Computed values

Task: estimate the PBEsol result for InAl4N5 in I-4 (remark: without LO-TO splitting).
Answer: highest phonon wavenumber at q = 0 (without LO–TO splitting) 700 cm^-1

Task: estimate the PBEsol result for Ta4VGe3 in I4/mcm (remark: without LO-TO splitting).
Answer: highest phonon wavenumber at q = 0 (without LO–TO splitting) 330 cm^-1